| Compound | Symmetry | Method | Enthalpy of mixing ΔH_mix from the F-43m end members LiGaC and LiAlC [meV/atom] |
|---|---|---|---|
| GaAlLi2C2 | P-4m2 | r2SCAN+D3(BJ) | -0.732 |